Formula  Symmetry  Case  Theory  Remark  Result
interstitial O near the interfaces of HfO2 over SiO2 on Si(110)  -  d = 0.0 Å into a-SiO2 from interface #1, Si(110) (upper face)/SiO2, CN = 2 (to Si) for q = +2, CN = 2 (to Si) for q = 0  DFT (r2SCAN)  one site in one model; one charge is only metastable; its rebonding leaves an atom further out short of a bond; a charge may be bound only by the small cell; the same calculation in HSE06 missed its lab check  +2/0 CTL with respect to the VBM of Si -0.87 eV
1.3×10²¹ cm⁻³ Pb-doped SiC (polytype 4H, P63mc, C-site dopant fraction 2.78%)  -  periodic charge-neutral dopants, site bordering 4 Si (h), lattice of the undoped crystal from r2SCAN, site point group 3m  DFT (r2SCAN)  not checked against measurements; another form is close in energy, and other methods may prefer it  mean radius R_1 of the first coordination shell of Pb 2.291 Å; shortest Pb nearest-neighbor distance 2.287 Å; longest Pb nearest-neighbor bond length 2.302 Å; distance of Pb from the ideal lattice position 0.03 Å; average nearest-neighbor distance of the replaced atom in the undoped crystal 1.886 Å; mean Δa/a_0 (free cell) 1.156 %
gaseous 1-C4F8  -  name: octafluoro-1-butene  binary-encounter-Bethe (BEB) theory on G0W0 levels//ωB97X-D3(BJ)  not checked against measurements  electron energy at the ionization cross section maximum 116 eV
low-cristobalite SiO2(101) carrying 4.9 single silanol (≡Si–OH) sites per nm²  -  etch step (*O)3SiF + HCl(g) + NH3(g) → (*O)2SiClF + *OH + NH3(g) (HCl breaking the Si-O back bond, with NH3 as the proton's relay), cell area 1.63 nm²  r2SCAN+rVV10  a proton is already shared or passed in the adsorbed state  ΔE_ZPE (coadsorption of both molecules, before reaction) 0.31 eV
dissociation of adsorbed Mo(C6H6)(CO)3 to adsorbed Mo(C6H6)(CO)2 and CO on the Mo(110) surface with NH preadsorbed at a coverage of 9.1 nm⁻²  -  supercell area of 1.75 nm²  harmonic transition-state theory on r2SCAN+rVV10//rev-vdW-DF2  the same calculation in rev-vdW-DF2 missed its lab check on clean surfaces' barriers; the layer rearranges into a lower form than its reference; the barrier may be too high, as the path starts above the reactants' lowest state; counts from the reactant's rearranged layer; the top may be too high, as its layer is in a higher form than the reactant's; may be too fast, as any rise to the separated fragments isn't counted  log10 k_fwd (s⁻¹) at 200 °C -1.5; log10 k_fwd (s⁻¹) at 300 °C 1.0; log10 k_fwd (s⁻¹) at 400 °C 2.7
β-Si3N4(0001) with surface densities of 6.0 nm⁻² for NH2 and 6.0 nm⁻² for NH  -  band of the Si-N stretch of NH bonded to Hf and Si (one mode per cell) at the reacting site after the step N-H* + Hf(NEtMe)4 → N-Hf(NEtMe)3* + HNEtMe, 1.5 nm² surface cell  rev-vdW-DF2  not checked against measurements; the product may have lower forms  per-cell infrared absorption intensity for light polarized normal to the surface 55 km/mol
diamond cubic Si  Fd-3m, #227  substitutional Se adjacent to O in an interstitial position (Se_Si–O_i), charge +1, spin 1/2, about Cs symmetry, nucleus: Si with 4 Si at 2.35 to 2.36 Å, 3.7 Å from the atom with the most spin, mean of 2 alike  PBEsol on HSE06 geometries  probably depends on the cell's size; the isotropic part lacks core polarization  isotropic part of the ²⁹Si hyperfine tensor -16.5 MHz; ²⁹Si dipolar hyperfine coupling T (A∥ = a_iso + 2T) -0.76 MHz
Pt(111)/wz-Al0.67Sc0.33N(0001)/Pt(111) heterostructure under short-circuit conditions  -  8 cation planes, zigzag-chain ordering, coherently strained fcc Pt, abrupt single-domain, W-substituted first electrode plane at the top interface, P away from the top interface  spin-polarized r2SCAN+rVV10 on geometries relaxed without spin  the same calculation in HSE06 missed its lab check  φ_Bn at the interface where P points from the electrode into the film 0.69 eV; electron Schottky barrier height with polarization pointing toward the interface 2.28 eV; hole barrier Φ_h at the interface with negative bound polarization charge 2.73 eV; hole barrier Φ_h at the interface with positive bound polarization charge 1.13 eV